Crystal, Symmetry, System, Functional, Remark, Result
gas-phase reaction SiH3OCH(CH2N(CH3)2)(CH3) → SiHOCH(CH2N(CH3)2)(CH3) + H2, -, -, rev-vdW-DF2//PBE0-D3(BJ), not checked against measurements, reaction enthalpy at 298 K 105.7 kJ/mol
tungstenite (WS₂), P6₃/mmc, Rh-on-W substitution (Rh_W), G0W0 from r2SCAN + r2SCAN+rVV10 relaxation energies, less sure for a partly filled d or f shell; not converged with the cell's size; not checked against measurements, transition level above valence band (+1/0) 0.12 eV; transition level above valence band (0/-1) 0.81 eV
Sb replacing one Si atom at a depth of 3.5 Å in Ni-terminated δ-Ni₂Si(100), -, axes b < a < c, r2SCAN+rVV10 on rescaled rev-vdW-DF2 geometries, the same calculation in rev-vdW-DF2 missed its lab check on pure metals; the clean slab may be magnetic, "substitution energy (Sb taken from gaseous SbH3 minus 3/2 H2, Si returned to solid Si) 0.61 eV"
"bare Si(100), with buckled dimers (p(2×2))", -, "band of the rock of CH3 bonded to C (mixed with the C-C stretch of CH3 bonded to C; rock of CH3 bonded to N; the 2nd highest in wavenumber of 4 such; 5 modes per cell) at the reacting site after the step Hf(NEtMe)4 → Hf(NEtMe)3* + NEtMe*, 1.2 nm² cell", r2SCAN+rVV10, the product may have lower forms, share of the named motion in the band 39 %
low-density non-crystalline InGaZnO₄ (mass density 5.53 g/cm³), -, "Zn atom (bonded to 4 O; 2.49 Å from the defect) at an O vacancy holding two H (charge +2; as one H on metal and a hydroxyl; the missing O was bonded to 1 Ga and 2 Zn; nearest metals Ga at 2.1 Å, Zn at 2.2 Å, Zn at 2.5 Å, Zn at 3.3 Å and Ga at 3.9 Å)", DFT-r2SCAN, "not checked against measurements; a learned potential made the glass; without the cell's charged background, about 0.2 eV higher per unit of positive charge; with the core hole its sign may differ", initial-state Zn 1s binding-energy shift (relative to its element's mean in the defect-free film) 0.18 eV; initial-state Zn 1s binding-energy shift (relative to the same atom without the defect) 0.55 eV
"SiO₂ (amorphous, dried, strained and exposed Si, free OH: 1.4/nm²)", -, "surface Si atom (bonded to 4 O, and to N of the adsorbate; 1.5 Å below the adsorbate-free surface's top heavy atom) beside intact adsorbed BuNH2, coverage 0.69 per nm²", PBEsol ΔSCF on r2SCAN+rVV10 geometries, "its lab check passed, but had no case like this; one small patch, and a learned potential made the glass; the surface is metastable, as it has a lower form", "core-level Si 2p3/2 binding energy (from the vacuum level of the adsorbate-free surface, calibrated to one measured line) 108.96 eV; core-level Si 2p3/2 binding-energy shift (relative to the substrate's own line) 0.39 eV"
fully strained Al₀.₂₅Ga₀.₇₅N epilayer on GaN(0001), -, Ga atom (bonded to 1 H at 1.84 Å and 4 N at 1.98 to 2.04 Å; bonded to the added H; 4.2 Å into the Al0.25Ga0.75N from the interface at the Ga face (0001) of GaN) (the lower in binding energy of 2 such) at interstitial H (charge -1; 4.8 Å into the Al0.25Ga0.75N from the interface at the Ga face (0001) of GaN) in a stack, r2SCAN ΔSCF on HSE06 geometries, atoms' shifts narrowly missed their lab check; one small model of the interface; the alloy is an ordered stand-in, core-level Ga 2p binding-energy shift (relative to the same atom without the defect) -0.70 eV
amorphous In-Ga-Zn oxide (In:Ga:Zn = 3:1:1), -, "O atom (bonded to 3 In and 1 Zn; 3.69 Å from the defect) at an O vacancy holding one H (charge -1; as H on metal; the missing O was bonded to 2 In and 1 Zn; nearest metals In at 1.6 Å, In at 2.1 Å, In at 2.2 Å, Zn at 2.6 Å and Zn at 3.1 Å)", HSE06 on r2SCAN geometries, "such values missed their lab check; a learned potential made the glass; it may ionize in a larger cell; metals trap two of the electrons, and in HSE06 such forms are almost never as stable as charge +1", quadrupole coupling C_Q of ¹⁷O 3.22 MHz
the gas-phase dissociation SnH3(OMe) → SnH2(OMe) + H, -, -, r2SCAN-D4//ωB97X-D3(BJ), not checked against measurements, bond dissociation energy at 0 K 2.98 eV
gaseous IrCl3, -, name: iridium trichloride, r2SCAN-D4//ωB97X-D3(BJ), -, electronic energy of the singlet relative to the triplet 0.33 eV
Al-substituted anatase TiO₂ with 2 Al on the Ti sublattice and 1 vacancy on the O sublattice per 8 f.u., -, "lowest arrangement found, (001) film at -2% biaxial strain, space group P1, the ideal anatase cell's axes a ≤ b", DFT (LDA), the same calculation in r2SCAN+rVV10 missed its lab check; the anatase cell is partly reconstructed; functionals give different forms of the anatase cell; r2SCAN+rVV10 missed a lab check of how strain shifts anatase's soft mode, soft-mode frequency along a 551 cm-1; soft-mode frequency along b 178 cm-1; soft-mode frequency along c 426 cm-1; soft-mode share of the ionic permittivity along a 0.10; soft-mode share of the ionic permittivity along b 0.13; soft-mode share of the ionic permittivity along c 0.09
gaseous GaCp, -, name: (cyclopentadienyl)gallium, binary-encounter-Bethe (BEB) theory on Hartree-Fock orbitals with an ωB97M-V threshold, not checked against measurements, "electron-impact ionization rate coefficient (Maxwellian electrons, kT = 2 eV) 8.5e-16 m³/s; electron-impact ionization rate coefficient (Maxwellian electrons, kT = 3 eV) 5.2e-15 m³/s; electron-impact ionization rate coefficient (Maxwellian electrons, kT = 5 eV) 2.6e-14 m³/s; electron-impact ionization rate coefficient (Maxwellian electrons, kT = 10 eV) 1.1e-13 m³/s"
gaseous InMeI2, -, name: diiodo(methyl)indium, binary-encounter-Bethe (BEB) theory on Hartree-Fock orbitals with an ωB97M-V threshold, not checked against measurements, "electron-impact ionization rate coefficient (Maxwellian electrons, kT = 2 eV) 8.5e-16 m³/s; electron-impact ionization rate coefficient (Maxwellian electrons, kT = 3 eV) 6.1e-15 m³/s; electron-impact ionization rate coefficient (Maxwellian electrons, kT = 5 eV) 3.4e-14 m³/s; electron-impact ionization rate coefficient (Maxwellian electrons, kT = 10 eV) 1.5e-13 m³/s"
gas-phase ion-pair formation e⁻ + RuCpH(CO)2 → RuCp(CO)2⁺ + H⁻ + e⁻, -, -, PBE0-D3(BJ)//ωB97X-D3(BJ), not checked against measurements, thermochemical threshold energy at 0 K 9.42 eV
zinc-blende GeSi, F-43m, "Cr on Si's site, ordered model, neutral, 2 unpaired electrons, 1e20 defects/cm³", HSE06 (partly with r2SCAN force constants) + T-matrix and Boltzmann transport, "the same calculation in r2SCAN missed its lab check; leaves out scattering by the defect's spin or reorientation; from a small supercell, whose images affect the defect strongly; the real, disordered material conducts heat much less well", mean phonon-defect scattering rate from the mass change alone (0.5 THz) 0.0010 ns⁻¹; mean phonon-defect scattering rate from the mass change alone (1 THz) 0.018 ns⁻¹; mean phonon-defect scattering rate from the mass change alone (1.5 THz) 0.11 ns⁻¹; mean phonon-defect scattering rate from the mass change alone (2 THz) 0.51 ns⁻¹; mean phonon-defect scattering rate from the mass change alone (3 THz) 6.4 ns⁻¹; mean phonon-defect scattering rate from the mass change alone (4 THz) 4.3 ns⁻¹
substitutional Ta at the Al site in an amorphous Al₂O₃ stack between TaN(001) electrodes with 4.8 extra O/nm², -, "2.4 Å from the electrode's outer plane at interface 1, at a site bonded to 4 O, 8.0×10¹³ per cm²", DFT-HSE06, one site in one model, number of Bader electrons that the electrode gains from the defect 0.96; Bader charge of the Ta atom 2.99 e